DFT results

Calculations on monoclinic ordered NbAs₀.₂₅P₀.₇₅ in Cm with GGA-PBE (remark: doubtful: it includes the strain energy of another functional's geometry) yield an E − E(C2 ordering) of -6.287 meV per atom.
Calculations on ScGaN2 in C2/m with DFT-LDA (remark: doubtful: it includes the strain energy of another functional's geometry) yield an E − E(C2 ordering) of -4.330 meV per atom.